First-principles data

formula & space group & system & method & remark & result \\
\hline
monoclinic Ag$_5$Se$_2$Cl & C2/m, no. 12 & +2.4% biaxial (001) strain at constant perpendicular cell length & DFT-HSE06 & - & calculated bandgap 1.54 eV \\
PdNi2Au2In & P3m1 & - & r2SCAN-L & - & E$_f$ -0.02 eV atom⁻¹ \\
tetragonal BaSrCa$_2$S$_8$ & P422, no. 89 & - & SCAN & - & m$_h$* (harmonic average over directions) 0.506 m0 \\
Ag3SO4F & P-43m & - & SevenNet-0 (machine-learned potential) & - & incompressibility 53 GPa \\
Ti3CrSe8 & P-3m1 & - & r2SCAN+rVV10 & - & cell volume per atom 21.7 A^3/atom \\
orthorhombic Ti$_2$OF$_5$ & Imm2, no. 44 & - & LAK & - & calculated bandgap 0.00 eV \\
tetragonal ZrHf$_4$Co & P4/mmm, no. 123 & uniaxial [001] strain of -2.4% & DFT-PBEsol & - & DOS near E$_F$ (about ±0.2 eV) 1.050 states/eV per atom; stress along the uniaxial loading direction (positive for tension) -2.259 GPa \\
Ag2MgGeSe3Te & Cm & - & rev-vdW-DF2 & doubtful: it includes the strain energy of another functional's geometry & E$_f$ -0.35 eV atom⁻¹ \\
monoclinic Zn$_3$Pb$_5$Se$_4$Te$_4$ & Cm, no. 8 & using the Zn$_3$Hg$_5$Se$_4$Te$_4$ cell parameters & HSE12 & - & calculated bandgap 1.04 eV \\
MgCdSSe & R3m & - & SevenNet-0 (machine-learned potential) & - & E$_f$ -0.98 eV atom⁻¹ \\
cubic Zr$_2$Mn$_6$B & Fm$\bar{3}$m, no. 225 & parallel spins & WC & - & magnetic moment per atom 1.23 μB per atom \\
WCu6Ti5 & Cmmm & - & DFT-PBEsol & - & DOS near E$_F$ (about ±0.4 eV) 0.988 states/eV per atom \\
tetragonal Sr$_3$NiN$_2$O & P4/mmm, no. 123 & - & M06-SX & - & largest atomic spin magnetic moment 1.283 Bohr magnetons \\
trigonal PbTa$_2$O$_6$ & P$\bar{3}$1m, no. 162 & - & DFT-HSE06 & - & mass density 8.382 g cm⁻³; average nearest-neighbor distance 2.053 angstrom; unit-cell edge length a 5.326 angstrom; lattice constant c 5.363 angstrom; average Ta-site bond length (6 nearest neighbors) 1.986 angstrom \\
trigonal Ba$_2$MgSb$_2$ & P$\bar{3}$m1, no. 164 & - & DFT-HSE06 & - & cell volume per atom 39.1 A^3/atom \\
orthorhombic CS$_2$ & Pbcn, no. 60 & - & rVV10 & doubtful & electron effective mass 1.24 m0 \\